When Sn2OF5 in C2/m, no. 12 is calculated with PBE (remark: doubtful: it includes the strain energy of another functional's geometry), the formation energy is -2.28 eV/atom. We ran r2SCAN on Si3Ge2Sn in Imm2, no. 44 (ε_biax = -1.2% in the (001) plane) and found that its computed band gap is 0.33 eV.